LDA run on polar orthorhombic (Pca21) ZrO₂ with Y on 6.25% of the cation sites and compensating vacancies on 1.56% of the O sites, film orientation (001), biaxial strain 0%, one Zr₃₀Y₂O₆₃ SQS, switching path: uniform, polar ↔ spacer layer swap (remark: the same calculation in r2SCAN+rVV10 missed its lab check; real films switch at far lower fields) finished: intrinsic E_c from the steepest slope of the path (forward) = 6.9 MV/cm, ideal coercive field from the steepest point of the switching energy profile, backward = 4.8 MV/cm
LDA run on polar orthorhombic (Pca21) ZrO₂ with Fe on 12.5% of the cation sites and compensating vacancies on 3.12% of the O sites, all stresses relaxed to zero, one SQS model Zr₂₈Fe₄O₆₂, homogeneous (not domain-wall) switching with polar and spacer layers swapped (remark: the same calculation in r2SCAN+rVV10 missed its lab check; real films switch at far lower fields) finished: intrinsic E_c from the steepest slope of the path (forward) = 6.7 MV/cm, ideal coercive field from the steepest point of the switching energy profile, backward = 4.5 MV/cm
PBEsol run on polar orthorhombic (Pca21) Hf0.5Zr0.5O2 with La on 6.25% of the cation sites and Ta on 6.25% of the cation sites, stress-free, one quasi-random Hf14Zr14La2Ta2O64 cell, uniform polarization reversal with oxygen crossing the cation planes, through Pbcm (remark: the same calculation in r2SCAN+rVV10 missed its lab check; real films switch at far lower fields) finished: intrinsic E_c from the steepest slope of the path (forward) = 16.7 MV/cm, ideal coercive field from the steepest point of the switching energy profile, backward = 15.9 MV/cm
r2SCAN run on wurtzite AlN co-doped with Zn (25% of cation sites) and Zr (25% of cation sites), fully relaxed, one Al₂₄Zn₁₂Zr₁₂N₄₈ SQS, uniform switching through the layered hexagonal (P6_3/mmc) structure (remark: the same calculation in r2SCAN+rVV10 missed its lab check; real films switch at far lower fields) finished: intrinsic E_c from the steepest slope of the path (forward) = 15.9 MV/cm, ideal coercive field from the steepest point of the switching energy profile, backward = 16.9 MV/cm
r²SCAN+rVV10 run on polar o-ZrO₂ with 6.25% of the cations replaced by Te, zero external stress, single Zr₃₀Te₂O₆₄ SQS cell, concerted ferroelectric switching via tetragonal geometry (remark: this method missed its lab check; real films switch at far lower fields) finished: intrinsic E_c from the steepest slope of the path (forward) = 16.9 MV/cm, ideal coercive field from the steepest point of the switching energy profile, backward = 17.7 MV/cm
r2SCAN run on wz-Al₀.₆₇Sc₀.₃₃N with a cation-site La concentration of 16.7%, ε = -1% (biaxial), (0001) film, Al₂₄Sc₁₆La₈N₄₈ SQS supercell, collective wurtzite-to-wurtzite inversion via the layered-hexagonal geometry (remark: the same calculation in r2SCAN+rVV10 missed its lab check; real films switch at far lower fields) finished: intrinsic E_c from the steepest slope of the path (forward) = 27.1 MV/cm, ideal coercive field from the steepest point of the switching energy profile, backward = 27.7 MV/cm
r²SCAN+rVV10 run on polar orthorhombic (Pca21) ZrO₂ with Mg on 3.12% of the cation sites and compensating vacancies on 1.56% of the O sites, (111) film, -2% biaxial strain, Zr₃₁MgO₆₃ SQS cell, homogeneous polarization switching via the tetragonal phase (remark: this method missed its lab check; probably an upper bound; real films switch at far lower fields) finished: intrinsic E_c from the steepest slope of the path (forward) = 7.5 MV/cm, ideal coercive field from the steepest point of the switching energy profile, backward = 5.6 MV/cm
r2SCAN run on wurtzite AlN co-doped with Ca (12.5% of cation sites) and Si (12.5% of cation sites), fully relaxed, one Al₃₆Ca₆Si₆N₄₈ SQS, uniform switching through the layered hexagonal (P6_3/mmc) structure (remark: the same calculation in r2SCAN+rVV10 missed its lab check; real films switch at far lower fields) finished: intrinsic E_c from the steepest slope of the path (forward) = 36.5 MV/cm, ideal coercive field from the steepest point of the switching energy profile, backward = 35.4 MV/cm
LDA run on Pca2_1 HfO₂ with 12.5 cat.% Al clustered on adjacent cation sites and compensating V_O on 3.12% of O sites, stress-free Hf₂₈Al₄O₆₂ supercell, uniform polarization switching with interchange of the polar and nonpolar layers (remark: the same calculation in r2SCAN+rVV10 missed its lab check; real films switch at far lower fields) finished: intrinsic E_c from the steepest slope of the path (forward) = 13.9 MV/cm, ideal coercive field from the steepest point of the switching energy profile, backward = 13.6 MV/cm
PBEsol run on polar orthorhombic (Pca21) HfO₂ with Al on 6.25% of the cation sites and compensating vacancies on 1.56% of the O sites, (001) film, -3% biaxial strain, Hf₃₀Al₂O₆₃ SQS cell, homogeneous polarization switching via the tetragonal phase (remark: the same calculation in r2SCAN+rVV10 missed its lab check; real films switch at far lower fields) finished: intrinsic E_c from the steepest slope of the path (forward) = 14.7 MV/cm, ideal coercive field from the steepest point of the switching energy profile, backward = 13.5 MV/cm
PBEsol run on wz-Al₀.₇₅Sc₀.₂₅N with a cation-site Y concentration of 16.7%, ε = 0% (biaxial), (0001) film, Al₂₈Sc₁₂Y₈N₄₈ SQS supercell, collective wurtzite-to-wurtzite inversion via the layered-hexagonal geometry (remark: the same calculation in r2SCAN+rVV10 missed its lab check; real films switch at far lower fields) finished: intrinsic E_c from the steepest slope of the path (forward) = 18.7 MV/cm, ideal coercive field from the steepest point of the switching energy profile, backward = 19.3 MV/cm
r2SCAN run on polar orthorhombic (Pca21) HfO2 with La on 12.5% of the cation sites and W on 6.25% of the cation sites, stress-free, one quasi-random Hf26La4W2O64 cell, uniform polarization reversal with the polar and spacer layers swapping roles (remark: the same calculation in r2SCAN+rVV10 missed its lab check; another path to the same state is lower; real films switch at far lower fields) finished: intrinsic E_c from the steepest slope of the path (forward) = 6.8 MV/cm, ideal coercive field from the steepest point of the switching energy profile, backward = 5.2 MV/cm
r²SCAN+rVV10 run on polar orthorhombic (Pca21) HfO₂ with Al on 3.12% of the cation sites and Ta on 3.12% of the cation sites, zero stress, single Hf₃₀AlTaO₆₄ SQS, homogeneous polarization switching via Pbcm, O ions crossing the cation planes (remark: this method missed its lab check; real films switch at far lower fields) finished: intrinsic E_c from the steepest slope of the path (forward) = 15.9 MV/cm, ideal coercive field from the steepest point of the switching energy profile, backward = 15.7 MV/cm
r²SCAN+rVV10 run on wz-AlN, stress-free, uniform polarization reversal through the layered hexagonal structure (remark: this method missed its lab check; real films switch at far lower fields) finished: intrinsic E_c from the steepest slope of the path (forward) = 32.1 MV/cm, ideal coercive field from the steepest point of the switching energy profile, backward = 32.1 MV/cm
r2SCAN run on polar orthorhombic (Pca21) HfO2 with Ca on 3.12% of the cation sites and compensating vacancies on 1.56% of the O sites, (001) film at -2% biaxial strain, one quasi-random Hf31CaO63 cell, uniform polarization reversal with oxygen crossing the cation planes, through Pbcm (remark: the same calculation in r2SCAN+rVV10 missed its lab check; real films switch at far lower fields) finished: intrinsic E_c from the steepest slope of the path (forward) = 21.8 MV/cm, ideal coercive field from the steepest point of the switching energy profile, backward = 22.0 MV/cm
r2SCAN run on wurtzite AlN co-doped with Zn (12.5% of cation sites) and Hf (12.5% of cation sites), fully relaxed, one Al₃₆Zn₆Hf₆N₄₈ SQS, uniform switching through the layered hexagonal (P6_3/mmc) structure (remark: the same calculation in r2SCAN+rVV10 missed its lab check; real films switch at far lower fields) finished: intrinsic E_c from the steepest slope of the path (forward) = 22.1 MV/cm, ideal coercive field from the steepest point of the switching energy profile, backward = 22.6 MV/cm